* TiRuOsGe (P4/nmm): r²SCAN B$_0$ 263 GPa
* ThCrAsN (P4/nmm): r²SCAN net spin moment 0.00 μB/atom
* TaBr$_4$F (I4/m, no. 87): r2SCAN+rVV10 decomposition energy ΔE$_d$ (compound minus competing phases) 34 meV atom⁻¹
* Ir$_2$CrMnO$_5$F$_3$ (Pmn2$_1$, no. 31): r²SCAN B$_0$ 182 GPa
* full-Heusler TiFe$_2$Ge (Fm-3m, no. 225): r²SCAN B$_0$ 233 GPa
* orthorhombic Ba2SiO4 (Pnma): an optimally tuned hybrid (PBE-based) tuned short-range Hartree–Fock exchange fraction 31.0 %, spread of the Wannier function used for tuning 1.24 Å²
* Eu$_2$CaH$_6$ (P-62m, no. 189): r2SCAN+rVV10 net spin moment 1.56 μB/atom
* DySF (Pnma, no. 62): PBE density ρ 6.96 g cm⁻³, decomposition energy ΔE$_d$ (compound minus competing phases) 7 meV atom⁻¹ [experimental value: DySF (tetragonal PbFCl type, P4/nmm): density 7.31 g/cm³ (X-ray density)]
* MoZrI$_2$Br$_4$ (C2/m, no. 12): r2SCAN+U+rVV10 ΔE$_f$ -1.08 eV per atom
* Co$_4$LuB (P6/mmm, no. 191): PBE site magnetic moment (max.) 1.65 μ_B, J$_s$ 0.60 T, magnitude of the spin polarization at the Fermi level 70 %, lowest energy among non-FM spin configurations, referenced to FM 20 meV per magnetic atom [experimental value: saturation moment per atom 0.357 μB]
* monoclinic VNa$_3$F$_6$: PBE ΔE$_f$ -2.84 eV per atom
* CsMn4AsTe3 (C2/m): r2SCAN+rVV10 ΔE$_f$ -0.68 eV per atom
* Li7N2Cl (R3m): r2SCANh net spin moment 0.00 μB/atom
* SnBr2 (Fm-3m): vdW-DF-cx average volume per atom 31.2 Å³/atom
* SnLaK (Pnma, no. 62): r²SCAN ΔE$_f$ -0.52 eV per atom
* Pd$_2$HgF$_6$ (P2$_1$/m, no. 11): r²SCAN ΔE$_f$ -1.43 eV per atom